We ran DFT-PBEsol on Mn diffusion in bulk fcc Rh (remark: the same calculation in r2SCAN missed its lab check) and found that its activation enthalpy of diffusion, including any defect formation enthalpy is 3.91 eV.